Simulation summary

r²SCAN gives MgGeZnSe3 (space group #156) (at 1.5 gigapascals) a V/N of 20.2 Å³/atom.

GW (G0W0@HSE06) predicts that CB4Cl6O (space group #160) (at 1.5 gigapascals) has a calculated bandgap of 7.09 eV.

PET-OMat-S (machine-learned potential) gives Mo4CrW5Co2 (space group C2/m) a shear modulus (VRH average) of 71.46 GPa, a VRH Young's modulus of 195.4 GPa, a Voigt-Reuss-Hill Poisson ratio ν_VRH of 0.367, a longitudinal wave speed cL in a polycrystal of 5.039 km/s, a polycrystalline shear wave velocity of 2.311 km/s and a θD^el of 312.8 K.

LAK predicts that zinc-blende AlN (at 12 gigapascals) (remark: doubtful) has a harmonic mean of the directional hole effective masses of 0.736 mₑ.

MS0 gives LuAuPd4 (space group #216) a V/N of 16.6 Å³/atom.

GGA-PBEsol predicts that Cu2CdSiSe4 (space group I-42m) has a polycrystalline shear wave velocity of 2.142 km/s and a θD^el of 255.4 K.

HSE06 gives Pb6CdSnS8 (space group P2/m) a calculated minimum direct energy gap of 0.532 eV.

TM predicts that VRuCu2 (space group P4/mmm) has an average DOS within approximately ±0.2 eV of the Fermi level of 0.604 states/eV per atom, an avg. Fermi velocity vF of 3.185 10⁵ m/s, a spin polarization near the Fermi level of 8.80 % and a highest spin moment of any atom of 0.828 Bohr magnetons.

r²SCAN gives HfCr3Al2C2 (space group P3m1) a K0 of 180 GPa.

MACE-MPA-0 (machine-learned potential) predicts that CdZnGeO4 (space group #10) has a K0 of 154 GPa.

PBEsol+DMFT predicts that CdCr2VO6 (space group #146) (R3 atomic arrangement with 75% mixed pairs) has a largest lasting magnetic moment of any d shell in the paramagnetic regime of 2.906 Bohr magnetons and a maximum instantaneous local moment of a d shell of 3.057 Bohr magnetons.

SOGGA predicts that Fe3As (space group P63/mmc) (spins 120° order) has an average DOS within approximately ±0.2 eV of the Fermi level of 1.499 states/eV per atom, a highest spin moment of any atom of 1.431 Bohr magnetons and a ΔE vs. the FM-start solution of 131.7 meV per Fe atom.

HSE12s predicts that La3Y2LuO9 (space group #156) (-2.25% biaxial strain parallel to (10-10)) has a calculated bandgap of 5.06 eV.

BEEF-vdW gives Rb2K2AuBr2Cl (space group #10) (+1.2% biaxial strain parallel to (001)) a V/N of 41.6 Å³/atom.

r²SCAN gives Ti2RuNi2Ga5 (space group #123) a ΔHf of -0.43 eV atom⁻¹.

GGA-PBEsol predicts that CrNi3Se2S2 (space group #35) has a mass density of 5.276 g/cm3, an average nearest-neighbor distance ⟨dNN⟩ of 2.192 Å, a cell parameter a of 7.322 Å, a cell parameter along the b axis of 7.421 Å, a cell length c of 5.214 Å and a mean distance d_avg of the 10 nearest atoms from the Cr site of 2.452 Å.